Calculated properties

crystal & space group & functional & density of states within about 0.2 eV of the Fermi level [states/eV per atom] \\
\hline
hexagonal lanthanum platinum germanide LaPtGe & P6$_3$/mmc & TM & 0.941 \\